According to PET-OMat-S (machine-learned potential), Zr2TiHfO8 [I-42m] (-0.75% isotropic strain within the (110) plane) has an average volume per atom of 11.2 Å^3/atom.
According to PBE+D3(BJ), In2Ca [P6_3/mmc] (+1.5% isotropic strain within the (10-10) plane) has a density of states within about 0.2 eV of the Fermi energy of 0.170 states/eV per atom.